Calculated properties

| formula | space group | method | remark | result |
|---|---|---|---|---|
| monoclinic Na4PbSi2S6 | No. 5 | HSE06 | - | calculated least direct gap 3.40 eV; calculated band gap with spin-orbit coupling 2.56 eV; calculated least direct gap with spin-orbit coupling 2.95 eV |
| monoclinic C13H19NO5 | No. 4 | HSE06 | - | calculated least direct gap 5.86 eV; calculated band gap with spin-orbit coupling 5.83 eV |
| tetragonal ordered Mg0.5Cd0.5GeP2 | No. 82 | HSE06 | - | calculated least direct gap 2.18 eV; calculated band gap with spin-orbit coupling 2.17 eV |
| TlCeFeS3 | Cmcm | HSE06 | - | calculated least direct gap 1.16 eV |
| monoclinic Rb3AgF6 | No. 14 | HSE06 | - | calculated least direct gap 3.08 eV |
| (C10H10N2)(C4O4) | P-1 | HSE06 | - | calculated least direct gap 3.27 eV; calculated band gap with spin-orbit coupling 3.27 eV |
| InAlVCl6 | P-31c | HSE06 | - | calculated least direct gap 3.76 eV |
| rhombohedral CsSmTe2 | No. 166 | HSE06 | 4f levels left out | calculated least direct gap 2.70 eV; calculated band gap with spin-orbit coupling 1.56 eV; calculated least direct gap with spin-orbit coupling 2.45 eV |